With r2SCAN+rVV10, we obtain for the band of the bend of CH bonded to two C and Hf (the highest in wavenumber of 4 such; 2 modes per cell) at the reacting site after the step O-H* + Hf(MeCp)2Me(OMe) → O-Hf(MeCp)2Me* + MeOH on hydroxylated α-cristobalite SiO2(101) (single silanols, 4.9 OH/nm²) (1.6 nm² cell) (remark: such values missed their lab check in r2SCAN+rVV10; the product may have lower forms) an intensity-weighted centroid of the harmonic frequencies of 1257 cm^-1 and a harmonic frequency of the deuterated isotopologue (D replacing H) of 1001 cm^-1.